crystal	space group	case	theory	remark	result	experiment
disilicon carbide	I4̄m2, No. 119	-	GFN1-xTB (tight binding)	-	atomic volume 14.3 Å³/atom	-
ZrSnPtS₆	P3m1, No. 156	+1.5% shear strain between [1-100] and [0001]	PET-OMAD-S+D3(BJ) (machine-learned potential)	doubtful: it relaxed to a cell whose proportions differ from the given one's by over 8%; without LO-TO splitting	ω_max(Γ) 360 1/cm	-
RbAgHfF₆	P312, No. 149	-	HSE06	without LO-TO splitting	ω_max(Γ) 576 1/cm	-
CsLi2Sb	Pmmn	-	r2SCAN+D3(BJ)	-	CBM effective mass 0.29 m_0	-
Sr2AlNbO6	Fm-3m	-	SOGGA	-	formation enthalpy -3.08 eV per atom	-
SrMgAuSi₂	I4̄m2, No. 119	-	SG4	-	atomic volume 19.9 Å³/atom	-
ZnTlAlS₃Te	P1, No. 1	-	r²SCAN	-	max. Γ phonon freq. (computed cell) 425.2 1/cm	-
CsAlTe₂	C2/c, No. 15	-	optPBE-vdW	-	formation enthalpy -0.91 eV per atom	-
Ti₂MoCu	P4/mmm, No. 123	-	EAM (force field)	doubtful: it relaxed to a cell whose proportions differ from the given one's by over 8%	B_0 134 GPa	-
Cs₂TiCl₄Br₂	C2/m, No. 12	-	LDA	doubtful	hole effective mass (harmonic mean over directions) 2.619 m_0	-
ScTi2B6	P6/mmm	on the lattice of ScV2B6	LAK	-	density of electronic states g(E) within roughly 0.2 eV on either side of the Fermi level 0.167 states/eV per atom	-
RbSrMgIn	F4̄3m, No. 216	-	vdW-DF-cx	-	density of electronic states g(E) within roughly 0.2 eV on either side of the Fermi level 0.936 states/eV per atom; Fermi velocity averaged over the Fermi surface 4.101 10⁵ m/s	-
ScRuNiZn	Pmmm, No. 47	-	PBEsol	-	atomic volume 13.7 Å³/atom	-
ordered FeSi₀.₅Ge₀.₅	P4/mmm, No. 123	-	r²SCAN	-	crystal density 8.084 g/cm³; nearest-neighbor distance averaged over all atoms 2.420 Å; average distance between Si and its 8 nearest neighbours 2.420 Å; average distance between Ge and its 8 nearest neighbours 2.420 Å	-
SrCoSi6	P4/mmm	-	r²SCAN	-	crystal density 4.015 g/cm³; nearest-neighbor distance averaged over all atoms 2.511 Å; unit-cell edge length a 4.240 Å; lattice parameter c 7.250 Å; average distance from the Si site to its first coordination shell 2.629 Å	-
LaPd₂Au	R3̄m, No. 166	-	PBEsol	-	direction-averaged resistivity scaling figure of merit (ρ_0λ) 14.27 10⁻¹⁶ Ω m²; ρ_0λ within the basal plane 11.66 10⁻¹⁶ Ω m²; ρ_0λ along c 25.86 10⁻¹⁶ Ω m²; polycrystalline Poisson's ratio ν (Hill average) 0.365; longitudinal wave velocity of the polycrystalline aggregate 3.262 km s⁻¹; transverse acoustic velocity v_T in polycrystalline form 1.502 km s⁻¹	-
NaY₂AgSe₄	P2/m, No. 10	-	PBEsol	doubtful	CBM effective mass 0.56 m_0	-
Cd₄SSeTe₂	R3m, No. 160	-0.5% biaxial strain in the (0001) plane	PET-MAD-S 1.6 (machine-learned potential)	-	energy relative to the unstrained structure 0.375 meV per atom; half-trace of the in-plane stress tensor (compression negative) -0.387 GPa	-
LiCo₂Si	Fm3̄m, No. 225	on the lattice of MnCo2Si	PBEsol	-	calculated E_gap 0.00 eV	-
Sr₂Au₂PSb	Amm2, No. 38	-	MS-B86bl	-	density of electronic states g(E) within roughly 0.4 eV on either side of the Fermi level 0.217 states/eV per atom	-
LaPtBN	P4/nmm	-	PBEsol	-	formation enthalpy -1.19 eV per atom	-
Cu₂SnBr₆	R3̄, No. 148	-	rVV10	-	elastic tensor component C44 5.06 GPa; polycrystalline Poisson's ratio ν (Hill average) 0.311	-
In₃Te₄	R3̄m, No. 166	-1% biaxial strain in the (0001) plane	rVV10	-	unit-cell edge length a 4.341 Å; lattice parameter c 41.36 Å; crystal density 6.308 g/cm³; nearest-neighbor distance averaged over all atoms 2.995 Å; shortest Te nearest-neighbour distance 2.927 Å; maximum first-shell Te–neighbour separation r_max 3.273 Å	unstrained In3Te4 (hR7, R-3m): a = 4.27, c = 40.9 Å
Sn₃SSe₅	P3m1, No. 156	-	rev-vdW-DF2	doubtful: it includes the strain energy of another functional's geometry	formation enthalpy -0.31 eV per atom	-